Crystal & Symmetry & System & Functional & Result \\
\hline
β-PbO2 & P42/mnm & (100) surface, 7.5 Å film & HSE & ionization potential (IP) 8.4 eV \\
BaAuGe₂ & No. 63 & - & GGA-PBEsol & heat of formation -0.6 eV atom⁻¹ \\